SnMoSSe3 (P3m1) by rev-vdW-DF2 (remark: doubtful: it relaxed to a cell whose proportions differ from the given one's by over 8%) -> N(E) within ~0.2 eV of E<sub>F</sub> 0.356 states/eV per atom
HgCsCl<sub>3</sub> (Pm-3m, cubic), at the lattice parameters of CsPbCl<sub>3</sub> by r²SCAN+D3(BJ) (remark: doubtful: the gap is so narrow that the bands may be crossed or inverted) -> theoretical minimum direct energy gap 0.555 eV
VGaS<sub>2</sub>Se<sub>2</sub> (P-4m2, tetragonal), (001)-plane biaxial strain: -4.5% by LDA -> magnetic moment 0.2 μ_B/atom
AlY<sub>3</sub>N<sub>4</sub> (R-3m, rhombohedral) by B3LYP+D3(BJ)-ATM -> theoretical minimum direct energy gap 2.689 eV
VNbO4 (I-4m2), +0.5% biaxial strain in the (100) plane by LDA -> theoretical band gap 0.0 eV
WC-type HfN by LDA -> N(E) within ~0.2 eV of E<sub>F</sub> 0.782 states/eV per atom, average band velocity magnitude at E<sub>F</sub> 3.379 10⁵ m/s
HfTiO4 (P-4m2) by GGA-PBEsol -> average volume per atom 10 Å^3/atom
NiPt<sub>2</sub>Fe (P4/mmm, tetragonal) by r²SCAN (remark: doubtful: it includes the strain energy of another functional's geometry) -> formation energy per atom -0.2 eV atom⁻¹
C49 HfSi<sub>2</sub> (Cmcm, orthorhombic) by GGA-PBE -> N(E) within ~0.2 eV of E<sub>F</sub> 0.246 states/eV per atom
Al<sub>3</sub>GaO<sub>6</sub> (R3, rhombohedral) by LDA (remark: doubtful: it includes the strain energy of another functional's geometry) -> formation energy per atom -3.1 eV atom⁻¹
Zn<sub>4</sub>MgO<sub>5</sub> (I-4, tetragonal), (001)-plane biaxial strain: -1% by rigid-ion Morse (force field) -> average volume per atom 12 Å^3/atom
GaInTeSe (P2/m, monoclinic), pressure: 2 GPa by r²SCAN -> N(E) within ~0.4 eV of E<sub>F</sub> 0.347 states/eV per atom